| Crystal | Symmetry | System | Functional | Remark | Result |
|---|---|---|---|---|---|
| ordered Hf0.5Zr0.5O2 | Pc, #7 | N_i, total magnetization (μB): 1 for q = -2, 0 for q = -3 | HISS | one charge is never the lowest (negative U); the same atoms are lower as another defect; such values missed their lab check | Franck–Condon shift dFC in charge state -2, from the geometry of charge state -3 1.61 eV; Huang-Rhys parameter for charge state -2, from the relaxed geometry of charge state -3 48; 1D effective phonon energy ħΩ, charge -2, -2/-3 CCD 29 meV; Franck–Condon shift dFC in charge state -3, from the geometry of charge state -2 1.78 eV; Huang-Rhys parameter for charge state -3, from the relaxed geometry of charge state -2 49; 1D effective phonon energy ħΩ, charge -3, -2/-3 CCD 33 meV |
| ZnEt2 adsorbed on hydroxylated monoclinic ZrO2(001), with 7.5 bridging OH per nm² | - | 0.93 intact molecules per nm² | r²SCAN+rVV10 | - | d_min(Zn_ads-O_surf) 2.18 angstrom; largest Δr(Zn–C) upon adsorption 0.052 angstrom |
| hexagonal TaN | P-6m2, #187 | (11-20) surface plane, stepped WC-type slab (16.1 Å thick, 2.88 × 10.17 Å lateral cell), one of its two surfaces, Ta at 1.78 Å depth below the top atom | r2SCAN | r2SCAN probably overstates the clean faces' magnetism | net Bader charge 0.91 e; closest Ta-N contact 1.981 angstrom; on-site magnetic moment m 0.00 Bohr magnetons |
| hydroxylated (001) surface of monoclinic HfO2 with 7.6 bridging OH groups per nm² | - | band of the O-H stretch of hydrogen-bonded OH bonded to two Hf (one mode per cell) at the reacting site after the step O-H* + O-MoO2Cl* → (O)2MoO2* + HCl (earlier: MoO2Cl2 binds at O-H and loses Cl as HCl), 1.1 nm² per periodic cell | r²SCAN+rVV10 | such values missed their lab check in r2SCAN+rVV10; the product may have lower forms; rough for a hydrogen-bonded group | fundamental frequency in the Morse oscillator model 2679 1/cm |
| pristine Ru(0001) slab | - | band of the skeletal bend at C bonded to O and Ru (mixed with the skeletal bend at Ru bonded to C and 9 Ru; 2 modes per cell) at the reacting site after the step CoCp(CO)2 → Co(C5H5)(CO)* + CO*, 1.0 nm² per periodic cell | PBEsol | such values missed their lab check in r2SCAN+rVV10; the product may have lower forms | harmonic band position averaged over modes with intensities as weights 421 1/cm |
| cubic ordered ZnSe0.25S0.75 | P-43m, #215 | Fe_i, ordered phase of the alloy | DD-RSH-CAM | a lower state may be missing; less sure for a partly filled d or f shell; a charge may not be stable; this method missed its lab check | (+/-) defect level above the top of the valence band 3.60 eV; (+/-) defect level below the bottom of the conduction band 0.11 eV |
| clean Ge(001)-(2×1) surface | - | reaction Si2H6(g) → Si2H5* + H* (dissociative adsorption) at neighbouring atoms of two dimers in one row (bare Ge and bare Ge), in-plane supercell area 2.56 nm² | RPBE//r²SCAN+rVV10 | r2SCAN+rVV10 missed its lab check on barriers | activation barrier relative to the adsorbed state 0.50 eV; saddle-point energy relative to the separated reactants 0.75 eV; barrier for the reverse reaction 1.27 eV; overall energy barrier (largest rise from any state to a later one) 0.75 eV |
| HfF4 bulk phase | C2/c | etch reaction HfF4(s) + 4 CH3SH(g) → Hf(SCH3)4(g) + 4 HF(g) | r²SCAN+rVV10 | - | net reaction energy per atom removed 6.35 eV |
| interstitial O atom in the vicinity of the a-Al2O3/a-InGa3Zn2O8 interface | - | 2.2 Å deep in amorphous InGa3Zn2O8 measured from interface 1, +2 state with 1 Al, 1 In and 1 Zn neighbours, -2 state with 2 Al, 1 Ga and 1 Zn neighbours | TASK | one site in one model; includes a wider rearrangement of the stack; the defect moves or rebonds away from this site; not converged with the cell's size; the same calculation in HSE06 missed its lab check | effective correlation energy U (negative for negative-U behavior), charge state +1 0.50 eV |
| aqueous reaction SiF3-NHSiH3 + NH2O⁻ (Si–N scission, SiN_x cluster model) | - | extra explicit waters: 3, etchant: 1 M, mechanism: associative | ωB97M-V/C-PCM//B3LYP-D4 | this method missed its lab check | G(TS2) − ΣG(isolated reactants) for the Si–O bond-forming step at 25 °C -23.9 kJ/mol |
| wurtzite AlN | - | (Ge_Al + Ge_Al) complex, energetically preferred configuration in each charge state | HSE06 | not checked against measurements | lowest eigenvalue of the elastic dipole tensor in charge state 0 (positive for lattice expansion) 6.4 eV; middle principal value of the elastic dipole tensor Pij at q = 0 (positive = expands the crystal) 7.6 eV; highest principal component of the elastic dipole tensor, P_max (charge state 0, positive for expansion of the host) 19.5 eV |
| dissociation of adsorbed SiH4 into SiH3* and H* on Ni-terminated δ-Ni2Si(100) (lattice parameters b < a < c) bearing 5.7 Cl atoms per nm² | - | slab cell with a surface area of 1.05 nm² | RPBE//rev-vdW-DF2 | - | barrier height from the adsorbed reactant to the transition state 0.47 eV; Ea,rev (from separately adsorbed products) 0.56 eV; apparent activation barrier, referenced to the gas-phase reactant -0.16 eV; ΔEa,app (covered − clean), with gas-phase reference states 0.92 eV |
| initially bare NiAl(110), after adsorbing 8.7 N per nm² | - | 0.92 nm² cell | r²SCAN+rVV10 | a rebuilt layer, which a real surface needn't reach | initial-state mean Bader charge of the surface aluminum atoms that go on to bond 2 added N 1.51 e; mean net atomic charge (Bader) after modification, surface Al with 2 added N neighbors 2.15 e; average initial length of the Al–Ni back bonds left unbroken by the modification, for surface Al atoms that bond to 2 added N 2.515 angstrom; mean bond distance from surface Al carrying 2 added N to its back-bonded Ni neighbours, intact bonds, after modification 2.546 angstrom |
| trigonal Pd2Al3 | P-3m1, #164 | substrate-free layer, 1.05 nm thick, parallel to the (11-20) plane, conduction along [0001] at 300 K, 5 atomic planes thick | PBEsol on rescaled r²SCAN geometries | not checked against measurements | G_ball/W (ΔEF = -0.2 eV) 8.26 G₀/nm; G_ball/W (ΔEF = -0.1 eV) 7.58 G₀/nm; G_ball/W (ΔEF = +0.1 eV) 6.06 G₀/nm; G_ball/W (ΔEF = +0.2 eV) 6.06 G₀/nm |
| orthorhombic Ta3N5 | - | Pd_i | DD-RSH-CAM | a lower state may be missing; a charge may not be stable; this method missed its lab check on levels | ZPL energy for hole capture by the +1 charge state 1.30 eV; lattice relaxation energy for hole capture by the +1 charge state 0.83 eV; average phonon energy ⟨ħω⟩ for hole trapping at a defect of charge +1 48 meV; lower bound on the Huang–Rhys factor S for hole capture in charge state +1 17.2; classical activation energy for non-radiative capture of a hole by the defect with charge +1 0.07 eV |
| the gas-phase protolysis TiCpCl3 + HBr → TiCpBrCl2 + HCl | - | - | PW6B95-D3(BJ)//ωB97X-D3(BJ) | the same calculation in ωB97M-V missed its lab check on transition metals' reaction enthalpies | ΔH_rxn at 298 K -3.1 kJ/mol |
| scission by aqueous HF2⁻ of the Mo–N bond in a MoO2(OH)-NHMoO2OH cluster modeling the oxidized surface of molybdenum nitride | - | microsolvated by 3 additional H2O, etchant at 1 M, associative route (new group binds the metal first), not the lowest identified | PBE0-D3(BJ)/SMD//B3LYP-D4 | this method missed its lab check; the metal has fewer neighbors than in many solids, so may react far more easily than its film; the metal may hold too few waters; ωB97M-V's barriers on metals are below measured ones; forms with a further bridge, which can be much lower, were left out | Gibbs energy of activation at 25 °C taken as the largest increase from the reactants or any preceding minimum 25.7 kJ/mol |
| step MoO2Cl2* + B* → MoO2Cl* + BCl* on Mo(321) with a preadsorbed B coverage of 16.2 nm⁻² | - | slab cell with a surface area of 1.11 nm² | RPBE//rev-vdW-DF2 | the barrier may be far too high, as the path may not begin at the reactant's lowest pose; the surface itself rearranges; the layer rearranges into a higher form than its reference, and a lower one may exist; the search may have missed a lower arrangement of the layer; the clean surface's value is doubtful | ΔEa,app (covered − clean), with gas-phase reference states 2.61 eV |
| Ti2AlC | P63/mmc | interstitial Ni | optB86b-vdW on r²SCAN geometries | not checked against measurements | Ni defect formation energy (reference: elemental bulk Ni) -0.05 eV |
| amorphous In-Ga oxide (In:Ga = 3:1) | - | O atom (bonded to 3 In and 1 Ga; 4.00 Å from the defect) at interstitial H (charge +1; as a hydroxyl; nearest metals In at 2.6 Å, Ga at 2.6 Å, Ga at 2.7 Å, In at 2.9 Å and In at 2.9 Å) | LAK on r²SCAN geometries | such values missed their lab check; a learned potential made the glass | ¹⁷O quadrupole coupling C_Q (eQV_zz/h) 1.44 MHz |
| orthorhombic TiSi2 | Fddd, #70 | vacancy-mediated migration of K, substitutional on the Si site, paired with a Si vacancy, a < b < c setting, chemical potentials limited by the elemental phases or spontaneous vacancy formation, competing compounds neglected | optB86b-vdW on r²SCAN geometries | the same calculation in r2SCAN missed its lab check; diffusion in real samples may be far faster | Ea for diffusion, equilibrium cv, Ti-rich 1.97 eV; Ea for diffusion, equilibrium cv, Si-rich 2.80 eV |
| Rh–CO bond cleavage in adsorbed Rh(CO), giving Rh* + CO*, on Rh(100) | - | - | optB88-vdW//rev-vdW-DF2 | the same calculation in rev-vdW-DF2 missed its lab check | barrier height from the adsorbed reactant to the transition state 0.17 eV |
| hydroxyl-covered (0001) face of alpha-Al2O3 bearing 15.3 bridged OH groups per square nanometre | - | N atom (in C12H29N3Ta; bonded to C and Ta) of the adsorbed product of the step O-H* + Ta(NtBu)(NEt2)3 → O-Ta(NtBu)(NEt2)2* + HNEt2, θ = 0.73 nm⁻² | PBEsol ΔSCF on r²SCAN+rVV10 geometries | not checked against measurements; the product may have lower forms | core-level N 1s binding-energy shift (relative to N bonded to C and Ta in gaseous Ta(NtBu)(NEt2)3) -1.25 eV |
| amorphous In2O3 | - | O atom (bonded to 4 In; 2.82 Å from the defect) at interstitial H (charge +1; as a hydroxyl; nearest metals In at 2.4 Å, In at 2.4 Å, In at 2.5 Å, In at 2.7 Å and In at 3.5 Å) | r2SCAN | not checked against measurements; a learned potential made the glass; the structure isn't a minimum in HSE06; without the cell's charged background, about 0.2 eV higher per unit of positive charge; with the core hole its sign may differ | ΔEB(O 1s, initial state) with respect to the pristine-film O average -0.20 eV; O 1s binding energy shift in the initial-state approximation, relative to the same atom without the defect 0.10 eV |
| Si–O scission by 2 HF(aq) in the Si(OH)F2-OSi(OH)3 cluster representing SiO2 | - | extra explicit H2O: 3, etchant: 1 mol/L, preassociated, mechanism: associative | LC-ωPBE-D3(BJ)/SMD//B3LYP-D4 | this method missed its lab check | reactant-complex free energy at 25 °C, referenced to the free reactants 14.6 kJ/mol; relative Gibbs energy of TS1 (Si-F formation, 25 °C, separated reactants taken as zero) 37.8 kJ/mol; Gibbs free energy at 25 °C of adduct intermediate Int1 referenced to the infinitely separated reactants 8.9 kJ/mol; Gibbs free energy of TS2 (3 H transfers) relative to the separated reactants at 25 °C 18.2 kJ/mol; relative free energy at 25 °C of the adduct formed as the second intermediate, with the sum of the isolated reactants set to zero 13.6 kJ/mol; third transition-state free energy at 25 °C for silicon–fluorine bond formation with hydrogen transfer, referenced to infinitely separated reactants 33.8 kJ/mol |
| β-Si3N4(0001) with 6.0 F and 6.0 NH per nm² | - | band of the Si-F stretch of F bonded to Si (mixed with the antisymmetric Si-N stretch of NH bonded to two Si; motion of the slab's own bonds; 9 modes per cell), 1.5 nm² cell | PBEsol | not checked against measurements; rough, from few k-points | IR intensity per cell summed over both in-plane directions 540 km/mol |
| B-Nb2O5 | C2/c, #15 | Rh_Nb | HSE06 | less sure for a partly filled d or f shell; the host's gap is unsure | (+/0) defect level above the top of the valence band 1.10 eV; (+/0) defect level below the bottom of the conduction band 2.99 eV |
| C on N's site with added H near the interface of Al2O3 on GaN(0001) | - | d = 6.1 Å into GaN, interface 2: N-polar GaN(000-1)/Al2O3 | r2SCAN | one site in one model; one charge is only metastable; the passivant doesn't stay bonded at the defect; the same calculation in HSE06 missed its lab check | ε(+1/0) − E_VBM, GaN -0.68 eV |
| pristine (110) surface of rutile SnO2 | - | ordered monolayer of the carboxylic acid C8H8O2 (R-COOH → RCOO* + H*, R = benzyl, H* on a surface anion), packing density 2.33 molecules/nm², 1 per supercell | rev-vdW-DF2 | this kind of calculation missed its lab check; sensitive to the slab's thickness; such changes were mostly too negative | vacuum level shift ΔE_vac on coating, excluding band bending -2.20 eV |
| α-cristobalite SiO2(101) with 4.9 F per nm² | - | C atom (bonded to H and 2 C; one of 3 alike) of intact adsorbed pyridine, coverage 0.61 per nm² | r²SCAN ΔSCF on r²SCAN+rVV10 geometries | not checked against measurements | shift in C 1s binding energy relative to C with H and 2 C neighbours in gas-phase pyridine, averaged over 3 such atoms 0.89 eV; initial-state part of the C 1s shift (relative to C bonded to H and 2 C in gaseous pyridine, a mean over 3 such atoms) 1.56 eV; final-state (screening) part of the C 1s shift (relative to C bonded to H and 2 C in gaseous pyridine, a mean over 3 such atoms) -0.67 eV |
| B-on-C substitutional center near the interface of SiO2 with the polar basal planes of 4H-SiC | - | 1.3 Å into the 4H-SiC from interface 1, the Si face, (0001), of 4H-SiC against SiO2, at a site bonded to 4 Si, Fermi level at the VBM of 4H-SiC, against α-rhombohedral B and graphite | r2SCAN | one site in one model; not checked against measurements | defect formation energy in charge state 0 2.36 eV; defect formation energy in charge state -1 2.78 eV |
| [In(C3H2O4)3]³⁻(aq) | - | octahedral, singlet, ligand bound by 6 carboxyl O; ligand, in any protonation state: malonate | B3LYP-D4/C-PCM with no outer waters | - | highest vibrational wavenumber in the harmonic approximation 3165 1/cm |